Simulation summary

- Cd₂GeSiAs₄ [I-4], face: (1 0 0): r²SCAN+rVV10 surface energy of the lowest termination of (100) 0.81 J/m²